crystal; space group; system; functional; result
intermetallic Nb2MoPt; No. 123; -; MACE-MPA-0 (machine-learned potential); "elastic constant C44 56.79 GPa; Poisson's ratio (Hill average) 0.367; longitudinal speed of sound in a polycrystal 4.992 km/s; transverse speed of sound in a polycrystal 2.287 km/s; elastic Debye temperature 299.8 K"
K3ZnF6; P-1; +3% biaxial strain in the (001) plane; r²SCAN; "longest distance from F to its first shell of neighbours 1.956 Å; strain normal to the (001) plane -5.261 %"